low quartz (silicon dioxide), scandium incorporated on the silicon sublattice, charge +1, spin 1, about C1 symmetry, nucleus: O with 2 Si at 1.62 Å, 5.2 Å from the atom with the most spin / PBEsol on HSE06 geometries (remark: a lower, rearranged state exists) / isotropic hyperfine parameter a for ¹⁷O: -0.69 MHz / anisotropic ¹⁷O hyperfine coupling constant b (A∥ = a + 2b): -9.54 MHz / oxygen-17 quadrupole coupling constant (QCC): -4.58 MHz / N↑ − N↓ in the atom's Voronoi cell: 0.114 electrons
TiF → Ti + F (gas phase) / PBE0-D3(BJ)//ωB97X-D3(BJ) (remark: not checked against measurements; a ground state's spin is unsure) / ΔE$_{diss}$(0 K): 6.05 eV
YAG (yttrium aluminum garnet) (No. 230), arsenic incorporated on the yttrium sublattice / r2SCAN meta-GGA / nearest-neighbour As–O distance, charge state +2: 1.88 Å / displacement of As from the lattice site in charge state +2: 0.62 Å / nearest-neighbour As–O distance, charge state +1: 1.89 Å / displacement of As from the lattice site in charge state +1: 0.57 Å / nearest-neighbour As–O distance, charge state 0: 2.01 Å / displacement of As from the lattice site in charge state 0: 0.45 Å
a-InGaZnO$_4$ at a low density of 5.24 g/cm³, Zn atom (bonded to 4 O; 3.66 Å from the defect) at interstitial H (charge -1; as a hydroxyl; nearest metals Zn at 2.4 Å, In at 2.6 Å, In at 3.0 Å, Ga at 3.2 Å and Ga at 3.2 Å) / r2SCAN meta-GGA (remark: such values missed their lab check; a learned potential made the glass; metals trap two of the electrons, and in HSE06 such forms are almost never as stable as charge +1; includes a lasting rearrangement of the glass) / ⁶⁷Zn quadrupole coupling constant (C_Q): 12.1 MHz / quadrupolar asymmetry parameter η$_Q$: 0.31
Σ77 (645)[11-2] symmetric tilt grain boundary in fcc Ir / r2SCAN meta-GGA (remark: not checked against measurements) / work of separation (W$_{sep}$): 4.07 J/m2
the gas-phase dissociative electron attachment e⁻ + GaH2(OH) → GaH2 + OH⁻ / r²SCAN-D4//ωB97X-D3(BJ) (remark: not checked against measurements) / thermochemical onset at 0 K: 2.86 eV
Cl_O defect in a-In-Ga-Zn-O with a cation ratio of In:Ga:Zn = 5:1:6 / r2SCAN meta-GGA (remark: a learned potential made the glass; not checked against measurements; some sites trap no further electrons; some of its traps are shallow in r2SCAN, and may ionise in a larger cell) / standard deviation among sites of the thermodynamic charge transition level (+1/-1): 0.40 eV
gas-phase reaction Co(hfac)3 → Co(hfac)2 + hfac, hfac: hexafluoroacetylacetonato / ωB97M(2)//PBE0-D3(BJ) (remark: not checked against measurements; the functionals disagree widely) / bond strength as the dissociation enthalpy at T = 298 K: 273.7 kJ mol⁻¹